Calculated properties

compound; case; theory; remark; result
c-Ge (Fd-3m) at a substitutional Mg doping level of 6.8×10²⁰ cm⁻³ (atomic fraction 1.56%); periodically repeated neutral dopants, lattice constants fixed at the undoped r2SCAN values, no SOC, L-point conduction band edge; r²SCAN; not checked against measurements; p/NA 2
F-43m BP with [C_P] = 2.7×10²¹ cm⁻³ (6.25% of P sites); non-SOC calculation, ordered array of neutral impurities, host at its undoped r2SCAN lattice constants; LAK on r2SCAN geometries; not checked against measurements; p/NA 1
Ga-substituted Si₃Ge (P-4m2, 0.694% of Si atoms replaced, dopant density 2.5×10²⁰ cm⁻³); ordered alloy host, neutral dopants in a periodic supercell, site with 2 Si and 2 Ge neighbors, lattice fixed at undoped r2SCAN values, C2v site, without spin-orbit coupling; r²SCAN; "not checked against measurements; another form is close in energy, and other methods may prefer it"; p/NA 1
WSe₂ (2H polytype, P63/mmc) containing 3.2×10²⁰ Sb atoms per cm³ on 1% of its Se lattice sites; periodically doped bulk layered solid, neutral dopants, cell held at the pristine r2SCAN+rVV10 size and shape, no spin-orbit interaction; r2SCAN on r2SCAN+rVV10 geometries; not checked against measurements; p/NA 1
Be-doped SiGe (F-43m, 7.3×10²⁰ cm⁻³, 3.12% of Ge sites substituted); ordered alloy, periodic dopants in charge state q = 0, undoped lattice parameters from r2SCAN, w/o SOC; TASK on r2SCAN geometries; not checked against measurements; p/NA 2
BAs (F-43m) with Ge on 6.25% of the As sites (2.3×10²¹ cm⁻³); periodic array of neutral dopants, at the undoped r2SCAN lattice, no spin-orbit coupling; LAK on r2SCAN geometries; not checked against measurements; p/NA 1
F-43m ZnTe with [Sb_Te] = 1.1×10²¹ cm⁻³ (6.25% of Te sites); periodically arranged neutral impurities, cell dimensions from r2SCAN+rVV10 for the undoped crystal, no spin-orbit interaction; HSE06 on r2SCAN geometries; not checked against measurements; "p/NA 1; theoretical host bandgap before doping 2.283 eV"
c-BN:Be (F-43m) with Be_B on 3.12% of B sites, 2.7×10²¹ cm⁻³; non-SOC calculation, ordered array of neutral impurities, host at its undoped r2SCAN lattice constants; HSE06 on r2SCAN geometries; not checked against measurements; "p/NA 1; theoretical host bandgap before doping 5.785 eV"
GaP (F-43m) with Zn on 3.12% of the Ga sites (7.7×10²⁰ cm⁻³); periodic array of neutral dopants, at the undoped r2SCAN lattice, no spin-orbit coupling; LAK on r2SCAN geometries; not checked against measurements; p/NA 1
Be-substituted Si₃Ge (P-4m2, 2.08% of Si atoms replaced, dopant density 7.5×10²⁰ cm⁻³); ordered alloy host, neutral dopants in a periodic supercell, site with 2 Si and 2 Ge neighbors, lattice fixed at undoped r2SCAN values, C2v site, without spin-orbit coupling; HSE06 on r2SCAN geometries; "not checked against measurements; another form is close in energy, and other methods may prefer it"; p/NA 2
F-43m BAs with [Si_As] = 2.3×10²¹ cm⁻³ (6.25% of As sites); non-SOC calculation, ordered array of neutral impurities, host at its undoped r2SCAN lattice constants; HSE06 on r2SCAN geometries; not checked against measurements; "p/NA 1; theoretical host bandgap before doping 1.820 eV"
F-43m GaP with [C_P] = 1.5×10²¹ cm⁻³ (6.25% of P sites); non-SOC calculation, ordered array of neutral impurities, host at its undoped r2SCAN lattice constants; r²SCAN; not checked against measurements; p/NA 1
MoS₂ (2H polytype, P63/mmc) containing 5.8×10²⁰ N atoms per cm³ on 1.56% of its S lattice sites; periodically doped bulk layered solid, neutral dopants, cell held at the pristine r2SCAN+rVV10 size and shape, no spin-orbit interaction; LAK on r2SCAN+rVV10 geometries; not checked against measurements; p/NA 1